Computed values

compound  space group  case  functional  remark  result
Nb₄B₂SnSe  #187  on the lattice of Nb4B2SnS  DFT (LDA)  -  density of states N(E) averaged over approximately E_F ± 0.2 eV 0.372 states/eV per atom
TaNiGa  #189  -  SCAN  -  density of states N(E) averaged over approximately E_F ± 0.2 eV 0.409 states/eV per atom
IrRu  #221  -  DFT-PBEsol  -  density of states N(E) averaged over approximately E_F ± 0.2 eV 1.906 states/eV per atom; mean magnitude of the group velocity on the Fermi surface 3.232 10⁵ m/s; spin polarization near the Fermi level 10.46 %; highest spin moment of any atom 0.418 μB
Nb₂CrMn  #225  -  DFT-HSE06  doubtful: a missing or small moment may come from starting with too little spin, or none  density of states N(E) averaged over approximately E_F ± 0.2 eV 0.697 states/eV per atom
HfNi  #63  on the lattice of HfPd  WC  -  density of states N(E) averaged over approximately E_F ± 0.2 eV 0.723 states/eV per atom; mean magnitude of the group velocity on the Fermi surface 2.959 10⁵ m/s
RuRhPtAl₃  #38  -3% biaxial strain in the (001) plane  vdW-DF-cx  -  density of states N(E) averaged over approximately E_F ± 0.2 eV 0.204 states/eV per atom
HfZrTiTeSe₅  #1  -  rVV10  -  density of states N(E) averaged over approximately E_F ± 0.2 eV 0.193 states/eV per atom
ordered PdIn₀.₅Ga₀.₅  #225  on the lattice of Pd2InAl  DFT-r2SCAN  -  density of states N(E) averaged over approximately E_F ± 0.2 eV 0.360 states/eV per atom; mean magnitude of the group velocity on the Fermi surface 9.405 10⁵ m/s; ħω_p (directional average) 7.664 eV; direction-averaged ρλ 8.429 10⁻¹⁶ Ω m²
ordered Ta₁.₅Nb₀.₅WCu  #25  -  DFT-HSE06  -  density of states N(E) averaged over approximately E_F ± 0.2 eV 0.752 states/eV per atom
Mg₄PtPdGe₂  #187  -  r²SCAN+SOC  -  density of states N(E) averaged over approximately E_F ± 0.2 eV 0.214 states/eV per atom
Sc₃ZrAs₂  #115  on the lattice of Sc3ZrSb2  DFT-r2SCAN  -  density of states N(E) averaged over approximately E_F ± 0.2 eV 0.761 states/eV per atom; ħω_p (directional average) 2.638 eV; basal-plane Drude plasma energy ħω_p 3.045 eV; bare c-axis plasma frequency ω_p,c 1.526 eV; direction-averaged ρλ 21.75 10⁻¹⁶ Ω m²; bulk resistivity × MFP, basal plane 16.57 10⁻¹⁶ Ω m²
Pb₃Si₂  #166  -  TM  -  density of states N(E) averaged over approximately E_F ± 0.2 eV 0.165 states/eV per atom
FeNi2Te4  C2/m  -  r²SCAN+rVV10  -  density of states N(E) averaged over approximately E_F ± 0.2 eV 0.704 states/eV per atom
MgVRu₂  #123  -  DFT-r2SCAN  -  density of states N(E) averaged over approximately E_F ± 0.2 eV 0.633 states/eV per atom; mean magnitude of the group velocity on the Fermi surface 4.021 10⁵ m/s; ħω_p (directional average) 5.102 eV; basal-plane Drude plasma energy ħω_p 5.703 eV; bare c-axis plasma frequency ω_p,c 3.610 eV; direction-averaged ρλ 10.06 10⁻¹⁶ Ω m²
In₅P₂Bi₃  #119  -  r²SCAN+D3(BJ)-ATM  -  density of states N(E) averaged over approximately E_F ± 0.2 eV 0.040 states/eV per atom
Ni₂AuSn  #225  -  LAK  -  density of states N(E) averaged over approximately E_F ± 0.2 eV 0.535 states/eV per atom; mean magnitude of the group velocity on the Fermi surface 6.775 10⁵ m/s